First-principles data

Compound & Symmetry & Case & Theory & Result \\
\hline
MgCd$_{3}$Se$_{3}$Te & P3m1, No. 156 & - & GW (G₀W₀@r2SCAN) & calculated E$_{g}$^dir 1.376 eV \\
SrGeSe2 & Cm & - & DFT-r2SCAN & calculated E$_{g}$^dir 1.584 eV \\
cubic CaSiO$_{3}$ perovskite & - & +1.5% equibiaxial strain in (110) & B1WC & calculated E$_{g}$^dir 6.394 eV; E$_{strain}$ 6.689 meV per atom; mean biaxial stress (tension positive) 8.108 GPa \\
CsNaAg$_{2}$Te$_{2}$ & P$\bar{3}$m1, No. 164 & - & DFT-HSE06 & calculated E$_{g}$^dir 1.351 eV \\
BCl$_{3}$ & P6$_{3}$/m, No. 176 & pressure: 4 GPa & r2SCAN+D3(BJ)-ATM & calculated E$_{g}$^dir 4.912 eV \\
K$_{2}$NaLiSSe & Pmm2, No. 25 & +1% equibiaxial strain in (100) & HSE12s & calculated E$_{g}$^dir 3.468 eV \\
SiGe & P6$_{3}$mc, No. 186 & - & DFT-HSE06 & calculated E$_{g}$^dir 1.307 eV \\
InAl$_{3}$N$_{4}$ & P3m1, No. 156 & pressure: 16 GPa & HSE03 & calculated E$_{g}$^dir 2.518 eV \\